Simulation summary

* KSr2InBr6 in R3, No. 146: DFT (PBEsol) lowest optical phonon at the zone centre (negative if imaginary) 37.99 cm⁻¹, mean electronic relative permittivity 3.239, long-wavelength refractive index (mean over directions) 1.800, birefringence (extraordinary less ordinary index) -0.029
* Ta3Hg in Pm-3n: SevenNet-0 (machine-learned potential) lowest optical phonon at the zone centre (negative if imaginary) 87.51 cm⁻¹
* Au2WS4 in I-42m, No. 121: optB88-vdW lowest optical phonon at the zone centre (negative if imaginary) 31.41 cm⁻¹
* AsS2 in C2/m: DFT (LDA) lowest optical phonon at the zone centre (negative if imaginary) -48.61 cm⁻¹
* aluminum monotelluride in Fm-3m, No. 225, uniaxially strained by -0.75% along [001]: DFT (LDA) lowest optical phonon at the zone centre (negative if imaginary) 146.9 cm⁻¹
* Sr3CaSe8 in P2, +1.6% uniaxial strain along [001]: DFT (PBEsol) lowest optical phonon at the zone centre (negative if imaginary) 50.39 cm⁻¹
* BaMg5P4 in P-3m1, +2.25% uniaxial strain along [1-100], other dimensions held: DFT (r2SCAN) lowest optical phonon at the zone centre (negative if imaginary) 68.79 cm⁻¹, mean electronic relative permittivity 7.684, long-wavelength refractive index (mean over directions) 2.772
* Pt3Cu in I4/mmm, No. 139: HSE03 lowest optical phonon at the zone centre (negative if imaginary) -84.30 cm⁻¹
* TiRh2Li in P4/mmm, No. 123: DFT (PBEsol) lowest optical phonon at the zone centre (negative if imaginary) 132.9 cm⁻¹, resistivity from phonons at 300 K (in the basal plane) 6.553 μΩ cm, resistivity from phonons at 300 K (along c) 6.167 μΩ cm, electron-phonon coupling constant λ 0.176, electrons' mean free path at 300 K 17.77 nm
* Bi2SiO5 in Cmc21, +1.2% shear strain between [001] and [010]: DFT (PBEsol) lowest optical phonon at the zone centre (negative if imaginary) 59.93 cm⁻¹, mean electronic relative permittivity 5.013, long-wavelength refractive index (mean over directions) 2.239
* CdSnS2 in C2/m, No. 12, constrained to the PbSnS2 lattice: DFT (r2SCAN) lowest optical phonon at the zone centre (negative if imaginary) -100.4 cm⁻¹
* YScNb2Ge2 in P4mm, No. 99: DFT (PBEsol) lowest optical phonon at the zone centre (negative if imaginary) 114.7 cm⁻¹